Simulation summary

* non-crystalline In-Ga oxide of metal composition In:Ga = 1:2, O vacancy holding one H (charge 0; as H on metal; the missing O was bonded to 2 In and 2 Ga; nearest metals Ga at 1.7 Å, Ga at 2.3 Å, In at 2.4 Å, In at 2.6 Å and Ga at 3.6 Å): LAK on r2SCAN geometries (remark: not checked against measurements; a learned potential made the glass; it may ionize in a larger cell; this form is never the stable one in HSE06) rms width of the whole ESR spectrum from In, Ga and H hyperfine coupling 130.1 mT, standard deviation of the complete electron paramagnetic resonance line shape from hyperfine coupling to all indium, gallium and hydrogen nuclei but the single largest contributor 20.0 mT, effective fraction of the ~180-atom cell over which the spin is delocalised (participation ratio) 0.029
* amorphous Ga2O3, O vacancy with one H 2.1 Å away (charge 0; as H on metal; the missing O was bonded to 2 Ga; the metals nearest to the vacant site are Ga at 1.2 Å, Ga at 2.2 Å, Ga at 3.2 Å, Ga at 3.5 Å and Ga at 3.5 Å): r²SCAN (remark: not checked against measurements; a learned potential made the glass; this form is never the stable one in HSE06) rms width of the whole ESR spectrum from In, Ga and H hyperfine coupling 61.2 mT, standard deviation of the complete electron paramagnetic resonance line shape from hyperfine coupling to all indium, gallium and hydrogen nuclei but the single largest contributor 11.1 mT, effective fraction of the ~180-atom cell over which the spin is delocalised (participation ratio) 0.025
* amorphous Ga-Zn oxide (Ga:Zn = 5:1), O vacancy with one H 2.3 Å away (charge 0; as H on metal; the missing O was bonded to 3 Ga; the metals nearest to the vacant site are Ga at 1.8 Å, Ga at 2.0 Å, Ga at 2.2 Å, Ga at 3.1 Å and Zn at 3.4 Å): HSE06 on r2SCAN geometries (remark: not checked against measurements; a learned potential made the glass; this form is never the stable one in HSE06) rms width of the whole ESR spectrum from In, Ga and H hyperfine coupling 79.2 mT, standard deviation of the complete electron paramagnetic resonance line shape from hyperfine coupling to all indium, gallium and hydrogen nuclei but the single largest contributor 3.8 mT, effective fraction of the ~170-atom cell over which the spin is delocalised (participation ratio) 0.027
* non-crystalline In-Ga oxide of metal composition In:Ga = 1:1, O vacancy with one H 3.4 Å away (charge 0; as H on metal; the missing O was bonded to 3 In and 1 Ga; the metals nearest to the vacant site are In at 1.6 Å, Ga at 2.2 Å, In at 2.3 Å, In at 3.3 Å and Ga at 3.6 Å): HSE06 on r2SCAN geometries (remark: not checked against measurements; a learned potential made the glass; this form is never the stable one in HSE06) rms width of the whole ESR spectrum from In, Ga and H hyperfine coupling 358.3 mT, standard deviation of the complete electron paramagnetic resonance line shape from hyperfine coupling to all indium, gallium and hydrogen nuclei but the single largest contributor 79.9 mT, effective fraction of the ~180-atom cell over which the spin is delocalised (participation ratio) 0.035